B3LYP predicts that Ge_Si (q = 0) in tetragonal SnGeSi4N8 in I-4 (28 atoms/cell) has a calculated widest gap near the Fermi level of 4.535 eV and a calculated gap between filled and empty levels of 4.535 eV. r2SCAN predicts that the (110) surface of tetragonal Y3PdAg2 in P4/mmm (thickness t = 5.0 Å) has a calculated band gap of 0.0 eV. OFR2 predicts that a neutral H interstitial in RhAsP in P1 (36-atom cell, from the pure elements) (remark: doubtful: it includes the strain energy of another functional's geometry) has a formation energy of 1.1 eV. Stillinger-Weber (force field) predicts that the (010) surface of monoclinic Zn3SSe2 in Cc (thickness t = 17.6 Å) has a surface energy of 1.0 J/m2. PET-MAD-S 1.6 (machine-learned potential) predicts that triclinic In4Ag3AuAs8 in P-1 (remark: doubtful: it relaxed to a cell whose proportions differ from the given one's by over 8%) has a shear modulus (Hill average) of 18.69 GPa, a Young's modulus (Hill average) of 48.93 GPa, a highest zone-centre vibration of the computed cell of 256.7 cm⁻¹, an energy of mixing from InAuAs2 and InAgAs2 in the C2/m structure of -2.627 meV/atom, a Poisson's ratio (Hill average) of 0.309 and a longitudinal speed of sound in a polycrystal of 3.070 km/s. HSE03 gives the (100) surface of tetragonal Pd6ZnSi in I4/mmm (thickness t = 8.1 Å) a density of states within about 0.2 eV of the Fermi level of 0.420 states/eV per atom. HISS predicts that the (10-10) surface of hexagonal CoPt5 in P-62m (thickness t = 4.1 Å) has a calculated band gap of 0.0 eV. PBEsol predicts that Ru_Ir in rhombohedral Mg2IrInO6 in R3 (1 out of 4) (remark: not the ground state) has a net spin moment of the cell of 9 μB and a largest spin moment on one atom of 1.608 μB. BEEF-vdW gives V8Mo3WNi4 in I4/mmm a density of states within about 0.4 eV of the Fermi level of 1.235 states/eV per atom. r2SCAN predicts that monoclinic Ba5SrSO5 in Cm (remark: doubtful) has a hole mass (harmonic mean over directions) of 1.298 m_e. N12 gives the (100) surface of orthorhombic InGa4As4Sb in Imm2 (thickness t = 8.3 Å) (remark: doubtful: it includes the strain energy of another functional's geometry) a surface energy of 0.5 J/m2. BEEF-vdW gives the (101) surface of tetragonal Hf2Rh2Au in P4/mbm (thickness t = 10.3 Å) a work function of 4.0 eV. PBEsol predicts that a slab model of the (0001) surface of Ta2WCo9 (t_film ≈ 12 Å, surface ∥ parent {111}_cubic, outermost Co → Rh) has a mean distance to the nearest neighbour of 2.510 Å, a height between the outermost atoms of 10.51 Å and a distance from a replaced site to the nearest atom of the rest of the film of 2.530 Å. HSE06 gives the (10-10) surface of rhombohedral La4AgZn2Al in R-3m (thickness t = 6.1 Å) a calculated band gap of 0.0 eV. HISS predicts that trigonal Nb3V8Al in P3m1 has a density of states within about 0.4 eV of the Fermi level of 0.765 states/eV per atom. N12 gives tetragonal Pt3Al in I4/mcm a density of states within about 0.4 eV of the Fermi level of 0.530 states/eV per atom. BEEF-vdW predicts that a neutral W vacancy (next to 5 S and 1 Se) in W2V2S7Se in Cm (24-atom cell, from the pure elements) (remark: doubtful: it includes the strain energy of another functional's geometry) has a formation energy of 5.2 eV. r2SCAN predicts that Cd_Hg in tetragonal AgCuHgGeTe4 in I-4 (1 out of 5) has a lattice constant a of 6.329 Å, a lattice constant c of 12.15 Å, a mean distance from the doped site to its 4 nearest neighbours of 2.860 Å and a change in volume per atom of -0.002 %. PBEsol predicts that the (010) surface of monoclinic Mg4CuIn in C2/c (thickness t = 12.4 Å) has a density of states within about 0.2 eV of the Fermi level of 0.425 states/eV per atom. r2SCAN predicts that Ga_Si (site 10 of 10) in monoclinic SnSi10C in Pm (1 out of 40) has a lattice constant a of 6.633 Å, a lattice constant b of 3.739 Å, a lattice constant c of 9.320 Å, a mean distance from the doped site to its 4 nearest neighbours of 2.349 Å and a change in volume per atom of 0.091 %. r2SCAN predicts that the (100) surface of tetragonal MnCoNi2 in I4/mmm (thickness t = 6.9 Å) has a work function of 4.5 eV. SOGGA gives V_Hf (q = 0) (next to 12 Al, 1 Hf and 3 W) in monoclinic Hf3WAl8 in Cm (36 atoms/cell) a density of states within about 0.4 eV of the Fermi level of 0.392 states/eV per atom. r2SCAN predicts that I substituting for Te (next to 3 Pb and 3 Sn) in Pb3SnTe4 in R-3m (1 in 16) has a lattice constant a of 4.627 Å, a mean distance from the doped site to its 6 nearest neighbours of 3.383 Å and a change in volume per atom of 0.967 %. PBEsol predicts that tetragonal IrPdNi2Si2 in P4mm has a bulk modulus of 239 GPa. MACE-MPA-0 (machine-learned potential) gives the (010) surface of orthorhombic La4RuIr in Cmmm (thickness t = 14.2 Å) a surface energy of 0.6 J/m2. PET-OMat-S (machine-learned potential) predicts that rhombohedral Bi2AsTe in R-3m has a formation energy of 0.0 eV/atom. r2SCAN gives Tl_Cd in tetragonal CdIn2O4 in I41/amd (1 out of 4) (remark: doubtful) a net spin moment of the cell of 0.111 μB and a largest spin moment on one atom of 0.019 μB. MACE-MPA-0 (machine-learned potential) gives Co2ZnSn4 in R-3m a bulk modulus of 82 GPa. PET-OMat-S (machine-learned potential) predicts that tetragonal Al2S2Se in I41md has a volume of 25 Å³/atom. SOGGA11 gives Pd_Co in tetragonal CoSn2 in I4/mcm (1 out of 8) a density of states within about 0.4 eV of the Fermi level of 0.515 states/eV per atom. PET-OMAD-S (machine-learned potential) predicts that the (11-20) surface of hexagonal LaZnAsN in P63mc (thickness t = 4.0 Å) has a surface energy of 0.7 J/m2. PET-OMat-S (machine-learned potential) predicts that triclinic Cs3RbSe12 in P1 has a shear modulus (Hill average) of 3.33 GPa, a Young's modulus (Hill average) of 8.74 GPa, a highest zone-centre vibration of the computed cell of 255.0 cm⁻¹, an energy of mixing from CsSe3 and RbSe3 in the P-1 structure of 0.321 meV/atom, a Poisson's ratio (Hill average) of 0.311 and a longitudinal speed of sound in a polycrystal of 1.765 km/s.